DFT results

| Crystal | Space group | Theory | Result |
|---|---|---|---|
| TlBiS2 | R-3m, #166 | HSEsol | net magnetic moment μ 0.0 μ_B/atom |
| YRu2B2 | Fddd, #70 | r²SCAN | volume 14 Å³/atom |